First-principles data

Crystal & Space group & System & Functional & Result \\
\hline
FeCuAl & P4/nmm & (100) surface, 7.3 Å film & PBEsol & density of states N(E) averaged over approximately EF ± 0.2 eV 0.529 states/eV per atom; spin polarization P close to the Fermi level -36.68 %; largest atomic spin magnetic moment 2.716 Bohr magnetons \\
orthorhombic CHfN4Zr4 & #44 & - & r2SCAN & density of states N(E) averaged over approximately EF ± 0.2 eV 0.308 states/eV per atom \\